Computed values

1. Ag2LaSrGe2 (space group P-3m1), neutral H interstitial defect, 24-atom supercell: r2SCAN meta-GGA density of states within about 0.4 eV of the Fermi level 0.447 states/eV per atom
2. SnTiScNaO6 (space group R3): r2SCAN meta-GGA lattice constant a 5.310 Å, lattice constant c 14.12 Å, density 4.776 g/cm³, mean distance to the nearest neighbour 2.000 Å, mean distance from Ti to its 3 nearest neighbours 1.883 Å, mean distance from Sn to its 3 nearest neighbours 2.031 Å